Crystal & Symmetry & Theory & Modulus of elasticity in shear [GPa] & Modulus of elasticity in tension [GPa] \\
\hline
Ca2 Cd2 O12 Si3 Zr1 & I4$_{1}$/acd, No. 142 & r2SCAN meta-GGA & 56 & 150 \\
Zr6Zn7Al13 & Cmmm & r2SCAN meta-GGA & 74 & 181 \\
gallium hafnium selenide (GaHfSe$_{3}$) & R-3, No. 148 & r2SCAN+rVV10 & 21 & 52 \\
niobium ruthenium germanide (Nb$_{2}$Ru$_{3}$Ge$_{2}$) & R3m, No. 160 & r2SCAN meta-GGA & 95 & 249 \\
barium beryllium zirconium oxide (Ba$_{2}$Be$_{2}$ZrO$_{6}$) & C2/m, No. 12 & r2SCAN meta-GGA & 43 & 115 \\
barium gallium telluride (BaGa$_{2}$Te$_{4}$) & Cccm, No. 66 & r2SCAN+rVV10 & 15 & 38 \\
Se4 Si1 Zn2 & I-4, No. 82 & r2SCAN+rVV10 & 29 & 74 \\
Li4Sr2YAlSiN6 & Cm & r2SCAN meta-GGA & 66 & 162 \\